(3-aminopropyl)triethoxysilane adsorbed on amorphous SiO2 with 4.1 OH per nm², coverage 0.69 × 10¹⁴ cm⁻², molecular state by r2SCAN+rVV10 (remark: this method missed its lab check; one small patch, and a learned potential made the glass; the surface is metastable, as it has a lower form) → binding energy to the surface (negative if bound) -1.84 eV
HfCl4/Si(100)-(2×1)-H (one H bonded to each dimer atom), coverage 0.85 × 10¹⁴ cm⁻², molecular state by ωB97M-V//r2SCAN+rVV10 (remark: not checked against measurements) → binding energy to the surface (negative if bound) -0.58 eV